Calculated properties

We ran r²SCAN on an O atom (bonded to 3 In and 1 Zn; 3.05 Å from the defect) at an O vacancy holding one H (charge -1; as H on metal; the missing O was bonded to 2 In and 1 Zn; nearest metals In at 1.8 Å, In at 1.8 Å, Zn at 2.0 Å, Ga at 3.0 Å and Ga at 3.4 Å) in amorphous InGaZnO4 (cooled at 3 K/ps) (remark: not checked against measurements; a learned potential made the glass; metals trap two of the electrons, and in HSE06 such forms are almost never as stable as charge +1; without the cell's charged background, about 0.2 eV higher per unit of positive charge; with the core hole its sign may differ) and found that its initial-state oxygen 1s core-electron binding energy minus its mean value in the film without defects is -0.17 eV and its initial-state O 1s core-level shift (CLS) from the same atom's binding energy in the pristine structure is 0.16 eV.